Computed values

Crystal & Theory & Remark & Result \\
\hline
a single W adatom on Ru(0001) with Zr in a quarter of its top layer & r2SCAN+rVV10 & not checked against measurements; the added element's arrangement is assumed & adatom migration barrier for hopping in the most favourable direction 2.474 eV \\
isolated Al adatom on Cu(110) under 3% biaxial tensile strain & RPBE & not checked against measurements; the adatom is metastable, as it's lower once it enters or rearranges the surface & adatom migration barrier for hopping in the most favourable direction 0.163 eV; Ea for hopping along the second-fastest diffusion direction 0.964 eV; surface exchange barrier 0.147 eV \\